Calculated properties

We ran MGGAC on SnVPtS6 (Cm) and found that its largest local magnetic moment (spin contribution) is 1.216 μ_B.
We ran r²SCAN on Ca8As5Se (I-4) and found that its a-axis lattice constant is 8.913 Å and its c-axis lattice parameter is 8.927 Å.